Simulation summary

* fluorosilicate glass (SiOF) with 7% F (modelled as Si36F8O68), reaction Si-O + HCl → Si-Cl + H-O of one molecule with one Si-O bond, at one 1.62 Å bond picked as typical, with the attacked Si bonded to 4 O, and the leaving O to 2 Si at an angle of 142° to the bond: r2SCAN+rVV10 (remark: the glass is a bond-switching model; the highest of 2 saddles) ΔE_ZPE at the TS (vs. free gas + empty glass) 0.01 eV
* Cu2O(100) with 5.6×10¹⁴ cm⁻² bridging OH (copper native oxide model), reaction C4H12NOSi* + H2O → C4H13NOSi + OH* at a full inhibitor layer of bis(dimethylamino)dimethylsilane (bound by SiMe2(NMe2)2 + H* → SiC4H12N* + C2H7N; 1.4 per nm²), 1.43 nm² supercell: r2SCAN+rVV10 (remark: the saddle may be that of another motion) ΔE_ZPE of the transition state with respect to the isolated reactants 0.05 eV
* non-crystalline SiO2 with 1 mol of OH per 6 mol of Si (simulation cell Si36O75H6), reaction Si-OH + H2 → Si-H + H2O of one molecule with one Si-OH bond, at one 1.62 Å bond selected for a low transition-state energy, attacked Si coordinated by 4 O, leaving O by 1 H and 1 Si, Si–O–H angle 114°: r2SCAN+rVV10 (remark: the glass is a bond-switching model; the highest of 2 saddles) ΔE_ZPE at the TS (vs. free gas + empty glass) 0.13 eV
* glassy Na2Si2O5, reaction Na-O + H2O → Na-OH + H-O of one molecule with one Na-O bond, at one 2.48 Å bond chosen for a low-lying TS, where the attacked Na has 4 O neighbors and the leaving O has 1 Si and 3 Na, at 96°, 120° and 121° to the bond: r2SCAN+rVV10 (remark: a learned potential made the glass; other bonds change too; leaves out any barrier to the bond's final parting; includes a lasting rearrangement of the glass) ΔE_ZPE at the TS (vs. free gas + empty glass) 0.07 eV